First-principles data

HSE06 (partly with r2SCAN force constants) + T-matrix and Boltzmann transport run on MgO (Fm-3m), interstitial Fe, charge +2, 4 unpaired electrons, no free-carrier scattering, 1e20 defects/cm³ (remark: the same calculation in r2SCAN missed its lab check on dopants that give free carriers; the defect's scattering is probably a little low; leaves out scattering by the defect's spin or reorientation) finished: mean defect-induced phonon scattering rate at 2 THz = 240 ns⁻¹, mean defect-induced phonon scattering rate at 3 THz = 220 ns⁻¹, mean defect-induced phonon scattering rate at 4 THz = 290 ns⁻¹, mean defect-induced phonon scattering rate at 6 THz = 250 ns⁻¹, mean defect-induced phonon scattering rate at 8 THz = 240 ns⁻¹, mean defect-induced phonon scattering rate at 12 THz = 300 ns⁻¹
r²SCAN run on beta-Si3N4, interstitial N, total magnetic moment 1 μB for q = -2 and 0 μB for q = -3, metastable configuration at q = -2 (remark: one charge is never the lowest (negative U); an unsure charge correction; from an extrapolated curve; such values missed their lab check) finished: reorganisation energy λ for q = -2, starting at the q = -3 equilibrium geometry = 0.59 eV, S (q = -2, from the q = -3 geometry) = 9.6